DFT results

| formula | symmetry | case | experiment | functional | result |
|---|---|---|---|---|---|
| Ni12AlP3 | P4/mmm | at 12 GPa | - | PBEsol+DMFT | largest lasting magnetic moment of any d shell in the paramagnetic regime 0.084 Bohr magnetons; largest instantaneous d-shell magnetic moment 1.007 Bohr magnetons; quasiparticle mass enhancement 1.382 |
| Pb$_{3}$STe$_{2}$ | #71 | +3% biaxial strain in the (010) plane | - | GLLB-SC | hole effective mass (harmonic mean over directions) 0.169 m₀ |
| rutile HfO$_{2}$ | - | - | HfO2 (phase not stated): electronic permittivity = 4 (from refractive index squared), refractive index = 1.95 (infrared) | LDA | average high-frequency dielectric constant 4.646; n$_{avg}$ (long-wavelength limit, mean over directions) 2.155; Δn (n$_{e}$ − n$_{o}$) 0.130 |
| O$_{2}$Si | #182 | -1.6% uniaxial strain along [11-20] | O2Si (amorphous): electron mass = 0.5 m_e (film, tunnelling effective mass, thermally grown thin oxide, Fowler-Nordheim tunnelling) | LDA | effective mass of electrons 0.58 m₀ |